Within transition-state theory on r2SCAN+rVV10 (no better than guessing on published processes), the initial uptake of bis(acetylacetonato)dioxomolybdenum with no inhibitor on bare Pt(111) versus amorphous Si3N4 with 4.3 NH2 and 4.3 NH per nm² (precursor at 10 Pa) (remark: this method missed its lab check on sticking probabilities; first steps on ideal surfaces, not a film's selectivity; one patch of a glass that a learned potential made; the slab has a lower form; this approach missed its lab check on selectivity; uptake on Pt(111) may be too high; uptake on Si3N4 may be too low) is found to have a log10 of the Pt(111)/Si3N4 uptake rate ratio at 150 °C of 1.2, a log10 of the Pt(111)/Si3N4 uptake rate ratio at 250 °C of 2.2 and a log10 of the Pt(111)/Si3N4 uptake rate ratio at 350 °C of 3.0.